First-principles data

compound & space group & theory & remark & result \\
\hline
Rb2KPuF6 & C2/m & HSE06 & - & calculated least direct gap 3.40 eV \\
CrMoO4F & P4/nmm & r2SCAN+U & - & calculated least direct gap 2.60 eV \\
YSiO & R-3m & HSE06 & - & calculated least direct gap 1.55 eV; calculated band gap with spin-orbit coupling 1.16 eV \\
Cs3AcU2S9 & P-3m1 & r2SCAN+rVV10 & - & calculated least direct gap 0.76 eV; calculated band gap with spin-orbit coupling 0.47 eV \\
Mn3(PO4)2 & P2_1/c & HSE06 & - & calculated least direct gap 4.64 eV \\
quartz-type BPO4 & P3_121 & GW (G0W0 from r2SCAN) & - & calculated least direct gap 11.19 eV; quasiparticle weight at valence top 0.83; quasiparticle weight at conduction bottom 0.87 \\
VP2O7 & C2/c & r2SCAN+U & - & calculated least direct gap 2.59 eV \\
CsLiZnS2 & I-4m2 & HSE06 & - & calculated least direct gap 3.75 eV; calculated band gap with spin-orbit coupling 3.72 eV \\
NaLi3MnH6 & R-3m & HSE06 & - & calculated least direct gap 2.61 eV \\
Li2U3O7(PO4)2 & I41/amd & HSE06 & - & calculated least direct gap 4.54 eV; calculated band gap with spin-orbit coupling 4.10 eV; calculated least direct gap with spin-orbit coupling 4.15 eV \\
Ba3CeSe7 & Imm2 & HSE06 & - & calculated least direct gap 1.84 eV; calculated band gap with spin-orbit coupling 1.58 eV; calculated least direct gap with spin-orbit coupling 1.65 eV \\
EuHfS3 & Pnma & HSE06 & - & calculated least direct gap 1.22 eV \\
C12H30N4O4 & P-1 & r2SCAN+rVV10 & - & calculated least direct gap 6.04 eV \\
CaY2O4 & Cmcm & HSE06 & - & calculated least direct gap 4.85 eV; calculated band gap with spin-orbit coupling 4.72 eV \\
AsPSe4 & C2/c & HSE06 & - & calculated least direct gap 1.75 eV; calculated band gap with spin-orbit coupling 1.43 eV \\
Ba2PrOsO6 & Fm-3m & HSE06 & 4f levels left out & calculated least direct gap 2.13 eV \\